r²SCAN+U run on cryolite-type sodium hexafluorovanadate(III) finished: VB1–VB2 splitting in the spin channel of the VBM = 0.00 eV
r2SCAN run on Ca2Al2SnSi6O18(OH)2·2H2O (P21/c) finished: m_e* (14° from a*) = 0.53 m_e, m_e* along b = 0.54 m_e, electron mass 14° off the c-axis = 0.60 m_e
r2SCAN run on Li3Mn2TaS6 (C2/m) finished: conduction-band density-of-states effective mass = 1.8 m_e, conduction-band effective DOS at 300 K = 6e+19 per cm³, gap to the next-higher conduction band in the same spin channel = 0.35 eV, effective hole mass = 0.61 m_e, valence-band density-of-states effective mass = 0.59 m_e, N_v at 300 K = 1.1e+19 per cm³
r2SCAN run on MgCo2Sn2 (Pmmn) finished: average volume per atom = 17.2 Å³/atom
r2SCAN run on Pd6GaAs (P4/mmm) finished: principal EFG component V_zz at the Ga site = 0.20 ×10²¹ V/m², (V_xx − V_yy)/V_zz at the Ga site = 0.00, absolute value of the nuclear quadrupole coupling constant of gallium = 0.832 MHz, highest Ga NQR frequency = 0.416 MHz, principal EFG component V_zz at the As site = 0.57 ×10²¹ V/m², (V_xx − V_yy)/V_zz at the As site = 0.00
r2SCAN run on B2 AgCd finished: CIELAB lightness L* = 81, redness (a*) = 0.00, b* coordinate in CIELAB colour space = -5, CIELAB chroma = 5
r2SCAN run on ordered SrIn0.5Al3.5 (P-4m2) finished: avg. Bader charge (Sr) = 1.35 e, avg. Bader charge (In) = -0.94 e, avg. Bader charge (Al) = -0.25 e
r²SCAN+U run on Tl2FeSnF6 (Pmmn) finished: Tl 6s orbital occupancy per atom = 1.9, occupied Tl 6s band center relative to the valence band maximum = -4.58 eV, Tl 6p orbital occupancy per atom = 0.5, occupied Tl 6p band center relative to the valence band maximum = -4.85 eV, Fe 3d orbital occupancy per atom = 6.1, occupied Fe 3d band center relative to the valence band maximum = -3.35 eV
r2SCAN run on Rb3MgCd2F9 (P-3m1) finished: in-plane (ab) electron effective mass = 0.50 m_e, electron effective mass along the c axis = 0.54 m_e
r²SCAN+rVV10 run on KAgTe (P63/mmc) finished: Te 5p orbital occupancy per atom = 5.0, occupied Te 5p band center relative to the valence band maximum = -2.29 eV
r²SCAN+U run on ZnMnF4 (P21/c) finished: effective mass of electrons = 0.50 m_e
r2SCAN run on La4CoZn (P-1) finished: formation energy from the elements = -0.10 eV atom⁻¹
r2SCAN run on Ba2YbAg5S6 (C2/m) finished: net spin moment = 0.06 μB/atom
r2SCAN run on Sr2Ir2In3 (C2/m) finished: elastic constant C46 = 1.6 GPa
r2SCAN run on MnZn4 (C2/m) finished: formation energy from the elements = -0.04 eV atom⁻¹
HSE06 run on Y6PtSe2S3 (C2/m) finished: calculated electronic band gap E_g with SOC included = 0.00 eV